{"compound": "tetragonal NiCu2Mo", "space_group": "P4/mmm", "system": "lattice fixed to that of MoRu2Ni", "method": "MACE-MPA-0 (machine-learned potential)", "wavenumber of the lowest-lying optical phonon at the Brillouin zone centre (negative if imaginary) [cm-1]": -69.04}
{"compound": "tetragonal NiNbGe", "space_group": "I4/mmm", "method": "PET-OMat-S (machine-learned potential)", "wavenumber of the lowest-lying optical phonon at the Brillouin zone centre (negative if imaginary) [cm-1]": 117.2}
{"compound": "monoclinic MoGeO2", "space_group": "C2/m", "system": "-3% biaxial strain in (010), no Poisson relaxation", "method": "HSE06", "wavenumber of the lowest-lying optical phonon at the Brillouin zone centre (negative if imaginary) [cm-1]": 70.95}
{"compound": "monoclinic magnesium pyrovanadate", "space_group": "C2/m", "system": "(100) in-plane biaxial strain of -0.5%", "method": "PBEsol", "wavenumber of the lowest-lying optical phonon at the Brillouin zone centre (negative if imaginary) [cm-1]": 65.22, "mean electronic dielectric constant ε_∞": 4.407, "n_∞ (orientational average)": 2.099}
{"compound": "orthorhombic scandium digermanide", "space_group": "Cmcm", "system": "+2.4% uniaxial strain parallel to [001]", "method": "PET-OMAD-S (machine-learned potential)", "wavenumber of the lowest-lying optical phonon at the Brillouin zone centre (negative if imaginary) [cm-1]": 77.32}
{"compound": "rhombohedral Al4InAsSb4", "space_group": "R3m", "method": "PET-OMAD-S (machine-learned potential)", "wavenumber of the lowest-lying optical phonon at the Brillouin zone centre (negative if imaginary) [cm-1]": 34.19}
{"compound": "monoclinic NbTaZr2O8F2", "space_group": "P2", "system": "(001) in-plane biaxial strain of +1.5%", "method": "PBEsol", "wavenumber of the lowest-lying optical phonon at the Brillouin zone centre (negative if imaginary) [cm-1]": 98.36}
{"compound": "rhombohedral Al2InSc2N5", "space_group": "R3m", "method": "HSE06", "wavenumber of the lowest-lying optical phonon at the Brillouin zone centre (negative if imaginary) [cm-1]": 109.0}
{"compound": "tetragonal Sn2TiZr5", "space_group": "I4/mmm", "system": "strained +4.5% in shear between [001] and [110]", "method": "r2SCAN", "wavenumber of the lowest-lying optical phonon at the Brillouin zone centre (negative if imaginary) [cm-1]": 35.12}
{"compound": "monoclinic Ba2N2H", "space_group": "C2/c", "system": "(001) in-plane biaxial strain of -2%", "method": "SevenNet-0 (machine-learned potential)", "wavenumber of the lowest-lying optical phonon at the Brillouin zone centre (negative if imaginary) [cm-1]": 63.80}
{"compound": "trigonal ScRbTe2", "space_group": "P-3m1", "method": "LDA", "wavenumber of the lowest-lying optical phonon at the Brillouin zone centre (negative if imaginary) [cm-1]": 63.31}
{"compound": "tetragonal ZnY2GeN4", "space_group": "I-4", "method": "PBEsol", "wavenumber of the lowest-lying optical phonon at the Brillouin zone centre (negative if imaginary) [cm-1]": 148.1, "mean electronic dielectric constant ε_∞": 6.788, "n_∞ (orientational average)": 2.605, "double refraction (n_e − n_o)": -0.015}